First-principles data

Compound  Space group  Functional  Result
Al2InGaO6  R3  DFT-PBEsol  volume 9.7 Å³/atom
rhombohedral BAlAsBi  R3m  DFT-PBEsol  calculated smallest direct gap 0.255 eV